{"formula": "RhSbTe", "sg": "P213", "xc": "optB86b-vdW", "volume [Å³ per atom]": 22}
{"formula": "KBaNbO4", "sg": "Pna21", "xc": "DFT (r2SCAN)", "electronic permittivity by r2SCAN": 3.08}
{"formula": "NaICl4", "sg": "P4/mcc", "xc": "DFT (r2SCAN)", "density [g/cm³]": 2.75, "energy above competing phases [meV/atom]": 66, "cohesive energy [eV/atom]": 2.08}
{"formula": "rubidium hexafluoroantimonate", "sg": "R-3", "xc": "G₀W₀@r2SCAN", "computed excess of the least direct gap over the band gap by G0W0, before the exciton [eV]": 0.03}
{"formula": "Cu2PbO2", "sg": "C2/c", "xc": "DFT (r2SCAN)", "formation energy [eV per atom]": -0.8}
{"formula": "PtLaSi3", "sg": "I4mm", "xc": "DFT (r2SCAN)", "spin polarisation of the current, negative for the minority spin [%]": 0.0, "lowest plasma frequency of any direction [eV]": 2.78, "highest plasma frequency of any direction [eV]": 5.17, "resistivity times mean free path [10⁻¹⁶ Ω m²]": 19.6, "resistivity times mean free path, along the best axis [10⁻¹⁶ Ω m²]": 15.5, "resistivity times mean free path, along the worst axis [10⁻¹⁶ Ω m²]": 41.2}
{"formula": "NiIrZn2", "sg": "Fm-3m", "case": "compare: structure", "xc": "RPBE", "band gap in RPBE [eV]": 0.00}
{"formula": "AgSr2PI2", "sg": "P63/mmc", "case": "gap: HSE06, wavelength: 589, thickness: 500", "xc": "an independent-particle absorption spectrum with spin-orbit coupling (r2SCAN, with HSE06's shift)", "computed height of the onset of absorption above the band gap with spin-orbit coupling [eV]": 0.00, "refractive index at 589 nm with spin-orbit coupling": 2.44, "birefringence at 589 nm with spin-orbit coupling": 0.136}